First-principles data

Q: What does SCAN give for Rb2K2CdBi2 (R-3m)?
A: The electron effective mass is 0.19 m0.

Task: estimate the AM05 result for Mg$_3$SSe$_2$ (P3m1).
Answer: electron effective mass 0.21 m0

Q: What does LAK give for MnMg$_4$STe$_4$ (I$\bar{4}$) (remark: doubtful)?
A: The electron effective mass is 0.84 m0.

Task: estimate the revTPSS result for strontium hafnium sulfide (SrHfS$_3$) (R$\bar{3}$).
Answer: electron effective mass 0.87 m0

Q: What does AM05 give for ordered AgInS$_{1.5}$Te$_{0.5}$ (C2)?
A: The electron effective mass is 0.07 m0.

Q: What does PBEsol give for barium titanium oxide (BaTi$_2$O$_5$) (Pnma)?
A: The electron effective mass is 1.80 m0.

Q: What does PBEsol give for PbNa2GeO4 (I222)?
A: The electron effective mass is 0.73 m0.

Q: What does r²SCAN+D4 give for C$_4$H$_5$BrN$_2$O (P$\bar{1}$) (under 1 GPa) (remark: doubtful)?
A: The electron effective mass is 3.17 m0.